Computed values

LDA gives Hf$_{0.5}$Zr$_{0.5}$O$_{2}$, tetragonal, S.G. P42/nmc, cation sites 3.12% Mg and 3.12% W (σ = 0, single SQS configuration, Hf$_{15}$Zr$_{15}$MgWO$_{64}$) (remark: not checked against measurements; the cell is held, and may deform if free) a mean optical permittivity of 5.40. HSE06 gives monoclinic (P21/c) HfO2 with Y on 6.25% of the cation sites, Sc on 6.25% of the cation sites and compensating vacancies on 3.12% of the O sites (stress-free, one quasi-random Hf28Y2Sc2O62 cell) (remark: not checked against measurements) a mean optical permittivity of 4.16. r²SCAN+rVV10 gives tetragonal (P42/nmc) Hf0.5Zr0.5O2 with Ga on 12.5% of the cation sites and compensating vacancies on 3.12% of the O sites (clamped to the polar phase's (001) plane at +2% biaxial strain, in its own lowest orientation, one quasi-random Hf14Zr14Ga4O62 cell) (remark: not checked against measurements; the tetragonal cell is distorted, and is tetragonal only on average) a mean optical permittivity of 4.67. PBEsol gives tetragonal (P42/nmc) ZrO2 with Sm on 6.25% of the cation sites and compensating vacancies on 1.56% of the O sites (stress-free, one quasi-random Zr30Sm2O63 cell) (remark: not checked against measurements) a mean optical permittivity of 5.53. PBEsol gives monoclinic (P21/c) Hf$_{0.5}$Zr$_{0.5}$O$_{2}$ with Gd on 3.12% and Ga on 3.12% of cation sites and compensating vacancies on 1.56% of O sites (σ = 0, single SQS configuration, Hf$_{15}$Zr$_{15}$GdGaO$_{63}$) (remark: not checked against measurements) a mean optical permittivity of 5.06. r²SCAN+rVV10 gives lanthanum- and scandium-doped Pca2_1 HfO$_{2}$ with the two dopants on 3.12% and 3.12% of the cation sites respectively and 1.56% of the O sites vacant for charge compensation (σ = 0, single SQS configuration, Hf$_{30}$LaScO$_{63}$) (remark: not checked against measurements) a mean optical permittivity of 4.72. HSE06 gives monoclinic (P21/c) Hf0.5Zr0.5O2 with La on 3.12% of the cation sites, Gd on 3.12% of the cation sites and compensating vacancies on 1.56% of the O sites (stress-free, one quasi-random Hf15Zr15LaGdO63 cell) (remark: not checked against measurements) a mean optical permittivity of 4.35. r²SCAN+rVV10 gives tetragonal (P42/nmc) HfO2 with In on 3.12% of the cation sites and Nb on 3.12% of the cation sites (stress-free, one quasi-random Hf30InNbO64 cell) (remark: not checked against measurements) a mean optical permittivity of 4.79. r²SCAN+rVV10 predicts that the tetragonal (P42/nmc) phase of HfO$_{2}$ doped with Y on 12.5% of cation sites, with 3.12% of the O sites vacant for charge compensation (0% biaxial strain relative to the polar phase's (111) plane, lowest-energy orientation for this phase, one Hf$_{28}$Y$_{4}$O$_{62}$ SQS cell) (remark: not checked against measurements; the tetragonal cell is distorted, and is tetragonal only on average) has a mean optical permittivity of 4.63. PBEsol predicts that vacancy-compensated Y-doped Pca2₁ Hf$_{0.5}$Zr$_{0.5}$O$_{2}$, Y on 12.5% of cation sites and vacancies on 3.12% of O sites ((111) film, ε$_{xx}$ = ε$_{yy}$ = +2%, single SQS cell (Hf$_{14}$Zr$_{14}$Y$_{4}$O$_{62}$)) (remark: not checked against measurements; the polar phase is strongly distorted) has a mean optical permittivity of 5.14. HSE06 gives (Al,Ce):Hf$_{0.5}$Zr$_{0.5}$O$_{2}$, tetragonal P42/nmc, 6.25% Al plus 3.12% Ce cation-site substitution with compensating vacancies on 1.56% of O sites (σ = 0, single SQS configuration, Zr$_{15}$Hf$_{14}$Al$_{2}$CeO$_{63}$) (remark: not checked against measurements; the tetragonal cell is distorted, and is tetragonal only on average; the cell is held, and may deform if free) a mean optical permittivity of 4.49. LDA gives Gd- and Nb-codoped o-ZrO$_{2}$ (Pca2₁), Gd at 12.5% and Nb at 12.5% of the cation sublattice (σ = 0, single SQS configuration, Zr$_{24}$Gd$_{4}$Nb$_{4}$O$_{64}$) (remark: not checked against measurements) a mean optical permittivity of 5.62. HSE06 predicts that tellurium-doped ZrO$_{2}$ in the polar Pca2_1 phase, Te on 3.12% of cation sites (σ = 0, single SQS configuration, Zr$_{31}$TeO$_{64}$) (remark: not checked against measurements) has a mean optical permittivity of 4.74. PBEsol gives yttrium- and titanium-doped Pca2_1 Hf$_{0.5}$Zr$_{0.5}$O$_{2}$ with the two dopants on 6.25% and 3.12% of the cation sites respectively and 1.56% of the O sites vacant for charge compensation (σ = 0, single SQS configuration, Zr$_{15}$Hf$_{14}$Y$_{2}$TiO$_{63}$) (remark: not checked against measurements) a mean optical permittivity of 5.30. r2SCAN gives P42/nmc HfO$_{2}$ containing 3.12% uncompensated V_O per O site (epitaxially matched to polar-phase (001) at 0% in-plane biaxial strain, oriented to minimize its own energy, Hf$_{32}$O$_{62}$ cell) (remark: not checked against measurements; the tetragonal cell is distorted, and is tetragonal only on average) a mean optical permittivity of 5.07. r²SCAN+rVV10 gives tetragonal (P42/nmc) ZrO2 with La on 3.12% of the cation sites, Ga on 3.12% of the cation sites and compensating vacancies on 1.56% of the O sites (stress-free, one quasi-random Zr30LaGaO63 cell) (remark: not checked against measurements) a mean optical permittivity of 5.04.